First-principles data

α-cristobalite SiO2(101) slab bearing 4.9 single silanols (≡Si-OH) per square nanometer of surface, band of the Si-O stretch of OH bonded to Si (mixed with the bend of OH bonded to Si; motion of the slab's own bonds; 3 modes per cell) at the reacting site before the step Hf-O-H* + ZrCl4 → Hf-O-ZrCl3* + HCl (earlier: HfCl4 binds at O-H and loses Cl as HCl, then H2O replaces the grafted group's Cl with OH, releasing HCl (three times)), 1.6 nm² per periodic cell by r²SCAN+rVV10 (remark: such values missed their lab check in r2SCAN+rVV10) → minimum harmonic wavenumber among the band's modes 911 cm-1, maximum harmonic wavenumber among the band's modes 962 cm-1
zinc-blende SiGe, interstitial iron atom (Fe_i), an ordered alloy, charge +1, spin 3/2, about C3v symmetry, nucleus: Si with 4 Ge at 2.40 Å, 4.65 Å from the atom with the most spin, mean of 3 alike by PBEsol on HSE06 geometries → spin density integrated over the atom's Voronoi cell 0.009 electrons
amorphous InGaZnO4 (cooled at 3 K/ps), O atom (neighbours Ga at 1.83 Å (which has 5 O), Zn at 2.03 Å (4 O), In at 2.14 Å (6 O), In at 2.25 Å (5 O); 3.19 Å from the defect) at an O vacancy (charge 0; the missing O was bonded to 2 In and 1 Ga; nearest metals Ga at 1.6 Å, In at 1.8 Å, In at 2.4 Å, Ga at 3.3 Å and Zn at 3.4 Å) by LAK with a full core hole on r²SCAN geometries (remark: such values missed their lab check; a learned potential made the glass) → O K-edge NEXAFS onset shift referenced to the same atom without the defect -0.36 eV, ΔE_centroid (O K-edge XAS, relative to the same atom without the defect) 0.16 eV
gaseous VO2Br, name: bromodioxovanadium by ωB97M-V//ωB97X-D3(BJ) → ΔE_relax (cation, neutral geometry → cation geometry) -0.41 eV, E(anion, optimized) − E(anion, neutral geometry) -0.36 eV
gas-phase I⁺ formation via e⁻ + SbI → Sb + I⁺ + 2e⁻ by B2GP-PLYP-D3(BJ)//ωB97X-D3(BJ) (remark: not checked against measurements) → thermodynamic threshold (T = 0 K) 12.36 eV
the gas-phase ion-pair formation e⁻ + MoF5(NHMe) → MoF5⁻ + NHMe⁺ (rearranged) + e⁻ by ωB97M-V//ωB97X-D3(BJ) (remark: not checked against measurements; far from the other functionals) → thermodynamic threshold (T = 0 K) 4.57 eV
the aqueous cleavage of the Si-Si bond of Si(SiH3)2(OH)-SiH3 (a cluster model of silicon) by HF, 6 further explicit waters, etchant at 1 mol/L, associative path by ωB97M-V/SMD//B3LYP-D4 (remark: this method missed its lab check; in ωB97M-V/SMD it lies below a neighboring minimum, so is no barrier from that side) → TS3 free energy referenced to the free reactants (H transfer, 25 °C) 81.2 kJ mol⁻¹
Al [Fm-3m], cleavage through a sheet of Pt on Al sites in the (111) plane, 3.63 Pt per nm² or 1 per 4 primitive cells of the plane, neutral cell, cut between atomic planes 2.30 Å apart by PBEsol on rescaled r²SCAN geometries (remark: not checked against measurements) → relaxed work of separation W_sep (both surfaces combined) 1.992 J/m^2
half-monolayer (2×1) phase of O in triply coordinated sites on Mo(110), O atom (bonded to C, and to 2 Mo of the surface; O-C 1.19 Å, O-surface Mo 2.40 to 2.56 Å) of intact adsorbed Mo(CO)6, adsorbed at an areal density of 0.89/nm² by RPBE ΔSCF on r²SCAN+rVV10 geometries (remark: its lab check passed, but had no case like this; at best metastable, as a reacted form is lower) → O 1s XPS peak position on a Fermi-referenced binding-energy scale calibrated with one measured line 532.60 eV
4H-SiC [P63mc], Cl on C's site next to Si on C's site, 4H polytype, charge +1, Cs symmetry, atom: the defect's Si, with 4 Si as neighbours by r2SCAN meta-GGA (remark: the structure may be metastable in r2SCAN) → highest local vibrational mode (LVM) frequency with only this atom allowed to move 553 cm-1, second-highest vibrational wavenumber from the single-atom partial Hessian (all other atoms frozen) 533 cm-1, Einstein wavenumber along the softest principal axis (all other atoms fixed) 477 cm-1
CHC adsorbate layer on the Si termination of hexagonal MoSi2(10-11), slab cell with a surface area of 1.07 nm² by RPBE//rev-vdW-DF2 (remark: not checked against measurements) → average formation energy per adsorbate with respect to CH4 and H2 gases, 0.9 adsorbates/nm² 3.09 eV, average formation energy per adsorbate with respect to CH4 and H2 gases, 1.9 adsorbates/nm² 3.21 eV, average formation energy per adsorbate with respect to CH4 and H2 gases, 2.8 adsorbates/nm² 3.35 eV, average formation energy per adsorbate with respect to CH4 and H2 gases, 4.7 adsorbates/nm² 3.48 eV, average formation energy per adsorbate with respect to CH4 and H2 gases, 6.6 adsorbates/nm² 3.66 eV
gas-phase reaction ReO3(NH2) → ReO3 + NH2 by CCSD(T)//PBE0-D3(BJ) (remark: not checked against measurements) → bond dissociation enthalpy at 298 K 378.3 kJ mol⁻¹
2H-WSe2 [P63/mmc], interstitial gold atom (Au_i) by G0W0 from r²SCAN + r²SCAN+rVV10 relaxation energies (remark: a lower state may be missing; spin-orbit coupling matters here, and is left out; less sure for a partly filled d or f shell; a charge may not be stable; not converged with the cell's size; not checked against measurements) → ε(+1/0) − E_v 1.11 eV, ε(0/-1) − E_v 1.27 eV
gas-phase reaction AlH(CH3)Cl → Al(CH3) + HCl by ωB97M(2)//PBE0-D3(BJ) (remark: the same calculation in ωB97M-V missed its lab check on main-group barriers) → activation enthalpy at 298 K (one step) 303.6 kJ mol⁻¹
isolated slab with 4 metal-atom layers built from bulk P42/nmc Hf0.5Zr0.5O2 in the (110) orientation, indexed on a 3.6 × 3.6 × 5.2 Å cell, Hf and Zr in alternate planes, in-plane lattice relaxed, with areas as cut, bare, held to its symmetry by r²SCAN+rVV10 (remark: this method missed its lab check; keeps its phase only while its symmetry is held) → expansion (+) or contraction (−) of the 1–2 cation layer spacing relative to bulk (numbering starts at the outermost layer, both faces averaged) 4.0 %, expansion (+) or contraction (−) of the 2–3 cation layer spacing relative to bulk (numbering starts at the outermost layer, both faces averaged) 1.9 %
amorphous InZnO_x (In/Zn = 2/1), In atom (neighbours O at 2.04, 2.06, 2.14, 2.15 and 2.41 Å; nearest metal In at 3.07 Å; 5.38 Å from the defect) at an O vacancy (charge +1; the missing O was bonded to 4 In; nearest metals In at 2.0 Å, In at 2.3 Å, In at 2.4 Å, In at 2.8 Å and Zn at 3.7 Å) by HSE06 on r²SCAN geometries (remark: not checked against measurements; a learned potential made the glass; the structure isn't a minimum in HSE06; it may ionize in a larger cell; this method's Ga and In couplings were 30 to 70% too small in two measured radicals; the isotropic part lacks core polarization; this form is never the stable one in HSE06) → isotropic ¹¹⁵In HFCC 78.7 MHz, smallest-magnitude eigenvalue of the In-115 hyperfine matrix 76.5 MHz, ¹¹⁵In A-tensor principal value (middle by absolute value) 76.7 MHz, ¹¹⁵In hyperfine interaction along the principal axis of strongest coupling 82.9 MHz